{"compound": "polar orthorhombic ZrO2 (space group 29) with cation-site La at 6.25% and compensating O vacancies on 1.56% of the O sublattice", "system": "(111) film at 0% biaxial strain, one quasi-random Zr30La2O63 cell, uniform polarization reversal with the polar and spacer layers swapping roles", "method": "HSE06 on r²SCAN+rVV10 geometries", "calculated band gap (at the transition state) [eV]": 5.10}
{"compound": "polar orthorhombic ZrO2 (space group 29) with cation-site Nd at 6.25% and compensating O vacancies on 1.56% of the O sublattice", "system": "(111) film at +2% biaxial strain, one quasi-random Zr30Nd2O63 cell, uniform polarization reversal through the tetragonal structure", "method": "HSE06 on r²SCAN+rVV10 geometries", "remark": "the tetragonal structure is distorted; 4f levels left out", "calculated band gap (at the transition state) [eV]": 4.92}
{"compound": "t-phase (P42/nmc) HfO2 with Al and Y dopants on 3.12% and 3.12% of the cation sites and compensating vacancies on 1.56% of the O sublattice", "system": "stress-free, one quasi-random Hf30AlYO63 cell", "method": "HSE06 on r²SCAN+rVV10 geometries", "remark": "not checked against measurements; the tetragonal cell is distorted, and is tetragonal only on average", "calculated band gap (counting any defect levels) [eV]": 6.11}
{"compound": "bilayer of WSiGeN4 (N-Ge-N-W-N-Si-N from the bottom) on WSiGeN4 (N-Si-N-W-N-Ge-N from the bottom) in AbBcBbA CbBaBbC stacking", "system": "sites lettered from the bottom, anions in capitals", "method": "rev-vdW-DF2 with spin-orbit coupling", "remark": "not checked against measurements", "calculated band gap [eV]": 1.54}
{"compound": "t-phase ZrO2 (space group P42/nmc) with 3.12 cation% Ca and 3.12 cation% W", "system": "stress-free, one quasi-random Zr30CaWO64 cell", "method": "HSE06", "remark": "not checked against measurements", "calculated band gap (counting any defect levels) [eV]": 4.68}
{"compound": "layered hexagonal Zn0.67Mg0.33O, held flat, with Hf substituted on 4.17% of cation sites and 4.17% of cation sites left vacant for charge compensation", "system": "stress-free, one quasi-random Zn28Mg16Hf2O48 cell", "method": "r2SCAN", "remark": "the same calculation in HSE06 missed its lab check", "calculated band gap (counting any defect levels) [eV]": 2.08}
{"compound": "Mg,Ta co-doped antipolar orthorhombic Pbca HfO2 with 6.25% Mg and 12.5% Ta on the cation sites", "system": "stress-free, one quasi-random Hf26Ta4Mg2O64 cell", "method": "LDA", "remark": "not checked against measurements", "calculated band gap (counting any defect levels) [eV]": 3.20}
{"compound": "PtSe2 monolayer supported on a polar α-In2Se3-like In2Te3 monolayer", "system": "2×2 on √3×√3 cells, rotated by 30°, the polar layer strained to fit, the polar layer's dipole towards PtSe2, which lies on its fourfold side", "method": "HSE06 on r²SCAN+rVV10 geometries", "remark": "not checked against measurements", "calculated band gap [eV]": 0.75}
{"compound": "zincblende ZnS with 41.7% Cd cation substitution", "system": "stress-free, one quasi-random Zn28Cd20S48 cell", "method": "LDA", "remark": "the same calculation in HSE06 missed its lab check", "calculated band gap (counting any defect levels) [eV]": 1.50}
{"compound": "polar orthorhombic HfO2 (space group 29) with cation-site Ho at 6.25% and compensating O vacancies on 1.56% of the O sublattice", "system": "stress-free, one quasi-random Hf30Ho2O63 cell", "method": "HSE06 on r²SCAN+rVV10 geometries", "remark": "not checked against measurements; 4f levels left out", "calculated band gap (counting any defect levels) [eV]": 4.92}
{"compound": "polar orthorhombic (Pca21) ZrO2 with Ce on 12.5% of the cation sites", "system": "(111) film at +2% biaxial strain, one quasi-random Zr28Ce4O64 cell, uniform polarization reversal through the tetragonal structure", "method": "HSE06 on r²SCAN+rVV10 geometries", "calculated band gap (at the transition state) [eV]": 3.92}
{"compound": "Y-doped polar orthorhombic HfO2 (Pca2₁) with Y on 12.5% of cation sites, compensating vacancies on 3.12% of O sites, and the dopants filling adjacent cation planes normal to b in turn", "system": "stress-free, Hf28Y4O62 cell, uniform polarization reversal with the polar and spacer layers swapping roles", "method": "HSE06 on r²SCAN+rVV10 geometries", "calculated band gap (at the transition state) [eV]": 5.44}
{"compound": "Ce-doped polar orthorhombic HfO2 (Pca2₁) with Ce on 12.5% of cation sites", "system": "(111) film at +2% biaxial strain, one quasi-random Hf28Ce4O64 cell, uniform polarization reversal through the tetragonal structure", "method": "HSE06 on r²SCAN+rVV10 geometries", "calculated band gap (at the transition state) [eV]": 3.96}
{"compound": "(Zn, W) co-doped monoclinic ZrO2 (P21/c) with 6.25% Zn and 6.25% W on the cation sites", "system": "stress-free, one quasi-random Zr28Zn2W2O64 cell", "method": "HSE06", "remark": "not checked against measurements", "calculated band gap (counting any defect levels) [eV]": 4.11}
{"compound": "polar orthorhombic (Pca21) Hf0.5Zr0.5O2 with Ge on 3.12% of the cation sites and Ti on 3.12% of the cation sites", "system": "stress-free, one quasi-random Hf15Zr15GeTiO64 cell", "method": "HSE06 on r²SCAN+rVV10 geometries", "remark": "not checked against measurements", "calculated band gap (counting any defect levels) [eV]": 4.67}
{"compound": "monoclinic Hf0.5Zr0.5O2 (P21/c) with La on 6.25% of its metal sites, 1.56% of its O sites vacant as charge compensation and an extra 3.12% vacant without it", "system": "stress-free, one quasi-random Hf15Zr15La2O61 cell", "method": "HSE06 on r²SCAN+rVV10 geometries", "remark": "not checked against measurements", "calculated band gap (counting any defect levels) [eV]": 1.21}